Calculated properties

compound	case	method	remark	result
thermal ALD of Co on Co(0001) from CoCl2, then Zn(C2H5)2	doses: 10 Pa for 2 s then 100 Pa for 10 s, with 5 s purges	a mean-field microkinetic model on RPBE//rev-vdW-DF2 (worse than guessing on published processes)	this model missed its lab check; growth may be false or begin too cold, as the functionals may put it too far downhill; saturation is unsure, as dense layers rebuild the surface; no growth of Co	net growth per cycle (GPC) of Co at 100 °C 0.00 atoms/nm²
thermal ALD of CoSi2 on Co/Si-terminated CoSi2(110) from Co(CO)3(NO), then SiH2Cl2	doses: 10 Pa for 2 s then 100 Pa for 10 s, with 5 s purges	a mean-field microkinetic model on rev-vdW-DF2 (worse than guessing on published processes)	this model missed its lab check; the model has no sink for the precursor's carbon, so any that stays limits growth; some by-products' volatility is assumed; saturation is unsure, as dense layers rebuild the surface; no growth of CoSi2, with solid Si3N4 favoured; that may be false, as this functional puts deposition too far uphill; not yet steady	net growth per cycle (GPC) of Co at 100 °C 0.011 atoms/nm²; net growth per cycle (GPC) of Si at 100 °C 0.021 atoms/nm²; net growth per cycle (GPC) of Co at 200 °C 0.00 atoms/nm²; net growth per cycle (GPC) of Si at 200 °C 0.00 atoms/nm²; net growth per cycle (GPC) of Co at 400 °C 0.015 atoms/nm²; net growth per cycle (GPC) of Si at 400 °C 0.031 atoms/nm²